Calculations on the aluminum impurity atom on the (111) facet of Co (Fm3̄m, #225) (Al substituting for a surface-layer Co atom at the foot of the close-packed B-type step (triangular microfacet) on unreconstructed vicinal (332), terrace width 11.3 Å, one Al per 7.3 Å of step) with RPBE on rescaled PBEsol geometries yield a magnetic moment of Al of 0.1 μB.